First-principles data

Crystal	Symmetry	Case	Functional	Remark	top zone-centre optical mode [1/cm]
Cu₂GeS₃	Imm2	-1.2% [001] uniaxial strain	GGA-PBEsol	without LO-TO splitting	386